Compound & Symmetry & Method & Result \\
\hline
tetragonal Cu$_{4}$SrAsP$_{2}$ & No. 123 & r2SCAN meta-GGA & unscreened plasma energy of free electrons 4.07 eV; least unscreened plasma energy over polarisations 3.94 eV; lowest plasmon 15.93 eV; sunlight absorbed by an opaque piece 56 %; daylight through a 10 nm film 40 %; width of hyperbolic range 0.00 eV \\
orthorhombic Al$_{5}$GaNi$_{6}$ & No. 65 & r2SCAN meta-GGA & permittivity at 633 nm (ε1) 1.3; permittivity at 633 nm (ε2) 6.2 \\
monoclinic Ag$_{5}$Pt$_{6}$ & No. 12 & r2SCAN meta-GGA & permittivity at 633 nm (ε1) -13; permittivity at 633 nm (ε2) 20 \\
HfZrPt4Zn2 & P4/mmm & r2SCAN meta-GGA & colour CIELAB (L*) 79; colour CIELAB (a*) -1; colour CIELAB (b*) 0.00; colour CIELAB (C*) 1 \\
Y6Ni2Ga & Immm & r2SCAN meta-GGA & reflectance (450 nm) 50 %; reflectance (550 nm) 53 %; reflectance (633 nm) 57 %; reflectance (650 nm) 58 % \\
rhombohedral Ba$_{7}$IrB$_{6}$O$_{18}$ & No. 148 & r2SCAN meta-GGA & electrons per atom (filled shells, Ba 5p) 5.9; band centre from the valence band top (filled shells, Ba 5p) -11.26 eV; electrons per atom (filled shells, Ir 5d) 6.8; band centre from the valence band top (filled shells, Ir 5d) -2.94 eV; electrons per atom (filled shells, B 2p) 1.1; band centre from the valence band top (filled shells, B 2p) -4.73 eV \\
monoclinic C$_{6}$H$_{5}$ClN$_{4}$ & No. 14 & r²SCAN+rVV10 & mean Bader charge (C) 0.64 e; mean Bader charge (H) 0.09 e; mean Bader charge (N) -1.04 e; mean Bader charge (Cl) -0.12 e \\
tetragonal IrRh$_{3}$La$_{2}$Ge$_{4}$ & No. 115 & r2SCAN meta-GGA & electrons per atom (filled shells, La 5d) 2.1; band centre from the Fermi level (filled shells, La 5d) -2.76 eV; electrons per atom (filled shells, La 4f) 0.2; band centre from the Fermi level (filled shells, La 4f) -1.90 eV; electrons per atom (filled shells, Rh 4d) 8.4; band centre from the Fermi level (filled shells, Rh 4d) -2.74 eV \\
triclinic C$_{24}$H$_{26}$Co & No. 2 & r²SCAN+rVV10 & mean Bader basin volume (Co) 11.0 Å³; mean Bader basin volume (C) 10.1 Å³; mean Bader basin volume (H) 7.3 Å³ \\
hexagonal FeMn$_{3}$W$_{2}$ & No. 194 & r2SCAN meta-GGA & field gradient Vzz (W) 7.47 ×10²¹ V/m²; field gradient's asymmetry (W) 0.75; field gradient Vzz (Mn) 1.52 ×10²¹ V/m²; field gradient's asymmetry (Mn) 0.64; quadrupole coupling size (Mn) 12.1 MHz; highest NQR line (Mn) 3.41 MHz \\
Rb2PbSbH & P21/m & r²SCAN+rVV10 & energy of formation -0.30 eV per atom \\
trigonal MnAgCeF$_{6}$ & No. 163 & r²SCAN+U & energy of formation -3.10 eV per atom \\